First-principles data

1. adsorbed CH₃CH₂C(O)CHCHCHCH on Rh(111): rev-vdW-DF2 nearest surface Rh distance from adsorbate C 2.04 Å, nearest surface Rh distance from adsorbate O 2.20 Å, longest C-C bond length in the adsorbate 1.54 Å, adsorbate C–O bond length 1.35 Å